## monoclinic zirconia, F-Hf pair (FO–HfZr), charge 0, spin 1/2, on the O site with 3 Zr at a mean 2.09 Å, about C1 symmetry, nucleus: Zr with 7 O at 2.09 to 2.28 Å, 3.37 Å from the atom with the most spin
DD-PBE0 on HSE06 geometries results
remark: not checked against measurements
e²qQ/h (⁹¹Zr): -20.2 MHz